First-principles data

| Formula | Case | Theory | Remark | Result |
|---|---|---|---|---|
| gas-phase dissociation InMe(vinyl)⁻ → InMe + C2H3⁻ | - | ωB97M-V//ωB97X-D3(BJ) | not checked against measurements | dissociation energy at 0 K 2.15 eV |
| baddeleyite-type hafnium(IV) oxide | Ti substituting for Hf | r2SCAN with HSE06 band edges | less sure for a partly filled d or f shell; the host's gap may be too narrow; this method missed its lab check | trap level E$_{t}$ − E$_{v}$ (0/-) 3.95 eV; trap depth E$_{c}$ − E$_{t}$ (0/-) 1.73 eV; trap level E$_{t}$ − E$_{v}$ (-/2-) 5.04 eV; trap depth E$_{c}$ − E$_{t}$ (-/2-) 0.64 eV |
| CH$_{4}$ adsorbed on Ru(0001) with a precoverage of 13.8 CH nm⁻² | simulation cell of 1.02 nm² in the surface plane | optB88-vdW//rev-vdW-DF2 | the same calculation in rev-vdW-DF2 missed its lab check on clean surfaces | adsorption energy E$_{ads}$ (negative = bound) -0.19 eV; change in adsorption energy relative to the clean surface (positive = weaker binding) -0.03 eV |
| clean W(110) | reaction Ta(NMe2)5 → Ta(NMe2)4* + NMe2* (Ta(NMe2)5 = pentakis(dimethylamido)tantalum) at a full inhibitor layer of (dimethylamino)trimethylsilane (bound by SiMe3(NMe2) → SiC5H14N* + ½ H2; 2.0 per nm²), supercell area 1.48 nm², p$_{gas}$ = 10 Pa | transition-state theory on rev-vdW-DF2//r2SCAN+rVV10 | not checked against measurements; the inhibitors move aside, over an unknown barrier; with estimated vibrations | Arrhenius E$_{a}$ of the reaction from the adsorbed state at 250 °C 2.82 eV; log k (base 10, k in s⁻¹) for the surface reaction from the adsorbed state at 250 °C -17.6; log10 of the reaction probability per impingement at T = 250 °C -33.1 |